We ran rev-vdW-DF2 on InSbSeTe2 in R3m and found that its E − E(R-3m order, 33% unlike pairs) is -4.405 meV/atom.